Simulation summary

A neutral native zirconium interstitial (Zr_i) in AgZr4 [No. 139] (25-atom host supercell, Zr-rich regime) was studied in DFT-HSE06 (remark: doubtful: it includes the strain energy of another functional's geometry), where its energy of formation equals 4.04 eV.
A neutral copper-site vacancy (V_Cu) in primitive-mixed CuAu Cu2S4SnZn (vs. pure elements, 32 atoms/cell) was studied in DFT-r2SCAN, where its energy of formation equals 0.84 eV.
A neutral selenium-site vacancy (V_Se) (site 2 of 4) in PtS2Se4Sn2 [No. 156] (vs. pure elements, 36 atoms/cell) was studied in DFT-HSE06 (remark: doubtful: it includes the strain energy of another functional's geometry), where its energy of formation equals 1.33 eV.
Neutral helium at an interstitial site (He_i) in Ca6OSn2 [No. 164] (vs. pure elements, 27 atoms/cell) was studied in mBEEF (remark: doubtful: it includes the strain energy of another functional's geometry), where its energy of formation equals 1.76 eV.
Within DFT-r2SCAN, a neutral germanium antisite on the scandium site (Ge_Sc) (next to 3 As and 3 Te) in As2GeSc6Te3 [No. 2] (vs. pure elements, 36 atoms/cell) is found to have an energy of formation of 3.28 eV.
Within optB88-vdW, a neutral iridium-site vacancy (V_Ir) in CuIrSc2 [No. 123] (vs. pure elements, 32 atoms/cell) (remark: doubtful: it includes the strain energy of another functional's geometry) is found to have an energy of formation of 2.65 eV.
Within DFT-PBEsol, a neutral Se-on-Au antisite in KNaAu2Se2 [Amm2] (24-atom cell, from the pure elements) is found to have an energy of formation of 0.76 eV.
Within DFT-PBEsol, neutral helium at an interstitial site (He_i) in Cl6Cu2InTl [No. 148] (vs. pure elements, 40 atoms/cell) is found to have an energy of formation of 0.10 eV.
A neutral tungsten antisite on the molybdenum site (W_Mo) in a sheet of Mo2O8W (vs. pure elements, 33 atoms/cell) was studied in DFT-HSE06 (remark: doubtful: it includes the strain energy of another functional's geometry), where its energy of formation equals -0.19 eV.
Within HSE06+D3(BJ), a neutral Hf vacancy (site 2 of 3) in Hf3ZrS4Se4 [P2/m] (24-atom cell, from the pure elements) (remark: doubtful: it includes the strain energy of another functional's geometry) is found to have an energy of formation of 7.48 eV.
Within DFT-r2SCAN, a neutral germanium-site vacancy (V_Ge) (site 2 of 4) in CaGe2 [No. 164] (36-atom host supercell, Ge-rich regime) is found to have an energy of formation of 2.31 eV.
Within r2SCAN+rVV10, a neutral niobium antisite on the tellurium site (Nb_Te) (site 1 of 2) in NbSe6Te2W3 [No. 156] (vs. pure elements, 36 atoms/cell) is found to have an energy of formation of 2.67 eV.
A neutral native cadmium interstitial (Cd_i) in Br4CdNa2 [No. 65] (vs. pure elements, 28 atoms/cell) was studied in DFT-PBEsol, where its energy of formation equals 1.26 eV.
Within DFT-r2SCAN, a neutral Cd vacancy (site 1 of 2) in Cd2Zn5S7 [R3m] (42-atom cell, from the pure elements) is found to have an energy of formation of 4.00 eV.
A neutral palladium antisite on the copper site (Pd_Cu) in CoCu2Pd9 [No. 123] (vs. pure elements, 48 atoms/cell) was studied in DFT-r2SCAN (remark: not the ground state; doubtful: the cells may be in different spin or electronic states, so their differences needn't come from the stated change), where its energy of formation equals -0.09 eV.
Neutral copper at an interstitial site (Cu_i) in GdS2Tl [No. 166] (vs. pure elements, 28 atoms/cell) was studied in DFT-PBEsol, where its energy of formation equals 1.22 eV.
A neutral native niobium interstitial (Nb_i) in Ba3MgNbO9Ta [No. 156] (vs. pure elements, 30 atoms/cell) was studied in DFT-PBEsol, where its energy of formation equals 6.66 eV.
A neutral germanium-site vacancy (V_Ge) (site 2 of 3) in AuCa2Ge4Ir3 [No. 115] (vs. pure elements, 40 atoms/cell) was studied in DFT-PBEsol, where its energy of formation equals 2.06 eV.
A neutral iridium antisite on the cobalt site (Ir_Co) in CoIr2Rh9 [No. 123] (vs. pure elements, 48 atoms/cell) was studied in PET-OMat-S (machine-learned potential) (remark: not the ground state), where its energy of formation equals -0.24 eV.
Within DFT-r2SCAN, a neutral platinum antisite on the sulfur site (Pt_S) (next to 1 Pt and 1 S) in BaPtS6 [No. 2] (vs. pure elements, 24 atoms/cell) is found to have an energy of formation of 1.65 eV.
A neutral nickel antisite on the zirconium site (Ni_Zr) in Ni2PtZn3Zr3 [No. 157] (vs. pure elements, 27 atoms/cell) was studied in DFT-HSE06 (remark: doubtful: it includes the strain energy of another functional's geometry), where its energy of formation equals 2.26 eV.
Within r2SCAN+rVV10, a neutral Zr-on-Hf antisite in Hf2ZrFe4Ge4 [C2/m] (33-atom cell, from the pure elements) (remark: doubtful: it includes the strain energy of another functional's geometry) is found to have an energy of formation of -0.44 eV.
A neutral zinc-site vacancy (V_Zn) in AuRuZn2 [No. 123] (vs. pure elements, 32 atoms/cell) was studied in r2SCAN+SOC (remark: doubtful: it includes the strain energy of another functional's geometry), where its energy of formation equals 2.24 eV.
A neutral In-on-Pd antisite (next to 6 Au, 2 In and 4 Pd) in Pd6Au5In [Immm] (36-atom cell, from the pure elements) was studied in DFT-PBEsol, where its energy of formation equals -0.53 eV.